| Formula | Symmetry | System | Method | Remark | Result |
|---|---|---|---|---|---|
| an extra F atom in amorphous Ru72B28 | - | in one cell, at the most stable site, with nearby atoms Ru 2.18, Ru 2.23, Ru 2.27, B 2.44, Ru 2.70, Ru 2.74, Ru 2.75 Å away | r²SCAN | a most stable site has a host atom moved to another place, and a lower one may have been missed; a learned potential made the glass | q$_{Bader}$(F) -0.72 e; approximate partial volume of F 10.2 Å3; maximum atomic displacement in the host (occurring for B) 2.60 angstrom |
| TaN | P-62m | interstitial I, another low site, I takes a site of N and pushes that atom out, I next to 5 Ta and 5 N, host Ta/N displaced off the lattice sites, 0.41 Å from the nearest ideal N site | r²SCAN | not checked against measurements; the small cell strains the interstitial, raising its energy | relative energy (above r2SCAN's most stable site, which has I next to 5 Ta and 5 N, host Ta/N displaced off the lattice sites; without zero-point energy) 0.03 eV |
| Pca2₁ Hf$_{0.5}$Zr$_{0.5}$O$_{2}$ with 6.25% K on cation sites, compensated by vacancies on 4.69% of O sites | - | mechanically free, single Hf$_{15}$Zr$_{15}$K$_{2}$O$_{61}$ SQS, monodomain, long axis as 1, polarization as 3, sign of P taken from the fluorite reference | r2SCAN+rVV10 | not checked against measurements; a more distorted form of the stress-free polar phase is lower | e$_{33}$ -1.19 C/m²; e$_{31}$ -1.21 C/m²; e$_{32}$ -1.68 C/m²; e$_{15}$ -0.20 C/m²; e$_{24}$ 0.47 C/m² |
| wurtzite AlN | P6$_{3}$mc | substitutional hafnium on the aluminum site complexed with substitutional scandium on the aluminum site, charge-state-specific ground-state geometry | DD-r2SCAN | not checked against measurements | minimum eigenvalue of the elastic dipole tensor P(q = +1), electron chemical potential at the VBM (positive for a defect that expands the host) 18.5 eV; intermediate principal value of the elastic dipole tensor (positive = expansive) for charge state +1, Fermi level at the VBM 21.0 eV; most positive principal value of the elastic dipole tensor for charge state +1, Fermi level pinned at the VBM (positive for an expansive defect) 21.8 eV |